First-principles data

polar o-phase (Pca21) Hf<sub>0.5</sub>Zr<sub>0.5</sub>O<sub>2</sub> (010) film with 6 layers of metal ions and vacuum on both sides, polar axis along c, alternating Hf and Zr planes, 2 H<sub>2</sub>O adsorbed per 27 Å² surface cell on each side by HSE06 on r²SCAN+rVV10 geometries (remark: not checked against measurements) → E<sub>rel</sub> w.r.t. monoclinic P21/c bulk and H<sub>2</sub>O(g) at 0 K 48.8 meV per cation